| Crystal | Space group | Method | Energy of mixing from Cd4MgSTe4 and Cd4MgSeTe4 in the Cm structure [meV/atom] | Hole mass (harmonic mean over directions) [m_e] |
|---|---|---|---|---|
| Cd8Mg2SeSTe8 | P1, no. 1 | DFT-PBEsol | 0.092 | 0.196 |